First-principles data

[HSE06 on r2SCAN geometries] a-In-Zn-O (cation ratio In:Zn = 1:1), In atom (bonded to 5 O; to 6 O without the defect; 2.80 Å from the defect) at an O vacancy holding two H (charge +2; as one H on metal and a hydroxyl; the missing O was bonded to 3 In and 1 Zn; nearest metals Zn at 1.8 Å, In at 2.2 Å, In at 2.3 Å, In at 2.8 Å and In at 3.0 Å) (remark: such values missed their lab check, which had only other elements; a learned potential made the glass): quadrupole coupling C_Q of ¹¹⁵In = 162 MHz
[HSE06 on r2SCAN geometries] a-In-Ga-O (cation ratio In:Ga = 3:1), In atom (bonded to 6 O; 3.24 Å from the defect) at interstitial H (charge -1; as H on metal; nearest metals In at 1.9 Å, In at 2.0 Å, Ga at 2.7 Å, In at 3.2 Å and In at 3.2 Å) (remark: such values missed their lab check, which had only other elements; a learned potential made the glass; usually not the lowest form at this charge; includes a lasting rearrangement of the glass): quadrupole coupling C_Q of ¹¹⁵In = -101 MHz
[DFT-r2SCAN] amorphous In-Ga-Zn-O (In:Ga:Zn = 10:1:1), In atom (bonded to 6 O; 3.79 Å from the defect) at an O vacancy holding one H (charge -1; as H on metal; the missing O was bonded to 2 In and 1 Ga; nearest metals In at 1.6 Å, In at 2.1 Å, Ga at 2.4 Å, Zn at 3.6 Å and In at 3.9 Å) (remark: such values missed their lab check, which had only other elements; a learned potential made the glass; it may ionize in a larger cell; metals trap two of the electrons, and in HSE06 such forms are almost never as stable as charge +1): quadrupole coupling C_Q of ¹¹⁵In = -114 MHz, field-gradient asymmetry η = 0.60
[LAK on r2SCAN geometries] amorphous In-Ga-Zn-O (In:Ga:Zn = 4:1:1), In atom (bonded to 5 O; 2.45 Å from the defect) at an O vacancy (charge 0; the missing O was bonded to 4 In; nearest metals In at 1.8 Å, In at 2.0 Å, In at 2.4 Å, In at 2.7 Å and In at 3.6 Å) (remark: such values missed their lab check, which had only other elements; a learned potential made the glass; it may ionize in a larger cell; the sign means little, as η is near 1): quadrupole coupling C_Q of ¹¹⁵In = -245 MHz